According to r²SCAN+U+V (U and V by linear response), Li17MnN6 (space group Pmmm, no. 47) (element: Mn) has a largest moment of an atom by r2SCAN+U+V of 3.58 μB.

According to r²SCAN+U+V (U and V by linear response), Co2F6V (space group P4_2/mnm, no. 136) (element: Co) has a largest moment of an atom by r2SCAN+U+V of 2.66 μB.

According to r²SCAN+U+V (U and V by linear response), MnSe3V2 (space group P6_3/mmc, no. 194) (element: V) has a largest moment of an atom by r2SCAN+U+V of 4.57 μB.

At the r²SCAN+U+V (U and V by linear response) level, MnV2O3 (space group C2/m) (element: V) shows a largest moment of an atom by r2SCAN+U+V of 4.25 μB.